Simulation summary

crystal; case; method; remark; result
bare TiN(100); "reaction Mo(CO)6 → Mo(CO)5* + CO* at a full inhibitor layer of aniline (bound by aniline → C6H6N* + ½ H2; 4.5 per nm²), 1.78 nm² cell"; rev-vdW-DF2//r2SCAN+rVV10; "not checked against measurements; from a constrained structure, not a true saddle; the inhibitors move aside, over an unknown barrier"; "transition-state energy (relative to the separated reactants) 4.27 eV; activation barrier (from the adsorbed state) 4.51 eV; shift of the transition-state energy by the inhibitor (inhibited less uninhibited surface, each at its best site) 4.84 eV"
chlorinated (-111) face of monoclinic-phase HfO2 with 2.3 singly coordinated and 6.9 bridging Cl ligands per nm²; methoxo(methyl)bis(methylcyclopentadienyl)hafnium adsorbed, in-plane cell area 1.31 nm², pressure of the gas 10 Pa; transition-state theory on HSE06-D3(BJ)//r2SCAN+rVV10; "not checked against measurements; includes the strain of a crowded layer"; log10 of the equilibrium fractional coverage by the intact molecule, ignoring reactions (250 °C) -6.5
O-Mo(PhEt)(PhEt·H)*-modified a-SiO2 (4.1 OH per square nanometre), the chemisorbed product of O-H* + Mo(PhEt)2 → O-Mo(PhEt)(PhEt·H)*; reaction Mo(PhEt)(PhEt·H)* + H2 → Mo(PhEt·H)(H2)* + PhEt (with the co-reactant's H-H bond parted), in-plane cell area 1.45 nm², pressure of the gas 10 Pa; transition-state theory on ωB97M-V//r2SCAN+rVV10; "not checked against measurements; a lower path may exist; one patch of a glass that a learned potential made; the precursor's own reaction is doubtful; the slab has a lower form"; log10 of the rate constant of the reaction from the adsorbed state in s⁻¹ (250 °C) 0.5
bare Ru(0001); "reaction [C2H5S]* + Hf(NMe2)4 → NMe2* + [C2H5S]Hf(NMe2)3 (Hf(NMe2)4 = tetrakis(dimethylamido)hafnium) at a full inhibitor layer of diethyl disulfide (bound by Et2S2 → 2 C2H5S*; 2.5 per nm²), 1.57 nm² cell, gas at 10 Pa"; transition-state theory on r2SCAN+rVV10; "not checked against measurements; from a constrained structure, not a true saddle; with estimated vibrations"; "log10 of the prefactor of the reaction from the adsorbed state in s⁻¹ (250 °C) 8.6; log10 of the rate constant of the reaction from the adsorbed state in s⁻¹ (250 °C) -7.0"